First-principles data

Al1 B2 N4 Sc1 in P-42m, no. 111
functional: DFT (PBE)
electron effective mass: 0.55 electron masses

Al6 N5 P1 in P31m, no. 157
functional: DFT (PBE)
electron effective mass: 0.29 electron masses

Sc2 Se2 Te1, isolated sheet, under an in-plane biaxial strain of +0.75%
functional: DFT (PBE)
electron effective mass: 0.58 electron masses

Ni3TeO6 in R3, -1% biaxial strain in the (0001) plane
functional: DFT (PBEsol)
remark: doubtful: the gap is so narrow that the bands may be inverted
electron effective mass: 0.46 electron masses

Al2 S1 Se1 in R3m, no. 160, lattice fixed to that of Ga2SeS
functional: DFT (LDA)
electron effective mass: 0.39 electron masses

Si5 Sn1 in P2_1/m, no. 11, (001) plane strained biaxially by +2%, remaining dimensions unchanged
functional: r2SCAN+rVV10
electron effective mass: 0.33 electron masses

delafossite ScCuO2 in R-3m, no. 166
functional: DFT (LDA)
electron effective mass: 0.65 electron masses

HgTe in P3221, -2% biaxial strain in the (0001) plane
functional: DFT (PBE)
electron effective mass: 0.55 electron masses
experiment: HgTe (F-43m): electron mass 0.029 m_e (5.1e+17 carriers per cm³, 300 K, at Fermi level, degenerate n-type, transverse magnetic field thermopower)

Al5 Ga1 N6 in P4/mmm, no. 123
functional: DFT (r2SCAN)
electron effective mass: 0.54 electron masses

Zn2TiGeO6 in R3, on the lattice of Zn2SnGeO6
functional: PBE+U
electron effective mass: 0.38 electron masses

Ge1 O8 Si2 Sn1 in Cmm2, no. 35
functional: DFT (r2SCAN)
electron effective mass: 0.33 electron masses

α-quartz SiO2
functional: LDA+U
electron effective mass: 0.59 electron masses
experiment: SiO2 (amorphous): electron mass 0.5 m_e (film, tunnelling effective mass, thermally grown thin oxide, Fowler-Nordheim tunnelling)

Si in I-43m, no. 217
functional: GLLB-SC
electron effective mass: 0.52 electron masses
experiment: Si (phase not stated): electron mass 0.19 m_e (light electrons (smaller of two masses))

Al1 Mg4 Nb1 O8 in I-4, no. 82, shear strain of +1.12% between the [001] and [100] directions
functional: DFT (PBE)
electron effective mass: 0.43 electron masses

Na3LiBr4 in P-43m
functional: DFT (PBE)
electron effective mass: 0.41 electron masses

Ga4 Se3 Te1 in P3m1, no. 156
functional: revPBE+D3(BJ)
electron effective mass: 0.09 electron masses

Zn2SSe in P3m1, -4.5% biaxial strain in the (0001) plane
functional: DFT (PBE)
electron effective mass: 0.15 electron masses

Al4 As1 P3 in Amm2, no. 38, lattice fixed to that of Al4P3Sb
functional: DFT (PBE)
electron effective mass: 0.32 electron masses

Br5 Na2 Rb3 in I4/mmm, no. 139, (001) in-plane biaxial strain of +1.5%
functional: r2SCAN+D3(BJ)
electron effective mass: 0.39 electron masses

Hf3 N8 Si3 in R3, no. 146
functional: DFT (LDA)
electron effective mass: 0.90 electron masses

Al1 Nb2 O8 Sc1 in C222, no. 21
functional: DFT (PBEsol)
remark: doubtful
electron effective mass: 0.48 electron masses

Hg1 Mg2 Se1 Te2 in I-4m2, no. 119
functional: WC
electron effective mass: 0.09 electron masses

Cd1 Mg1 O4 Zn2 in Pm, no. 6, (100) in-plane biaxial strain of +3%
functional: DFT (PBE)
electron effective mass: 0.16 electron masses

Hf1 O4 Zr1 in Pmmn, no. 59
functional: AM05
electron effective mass: 0.86 electron masses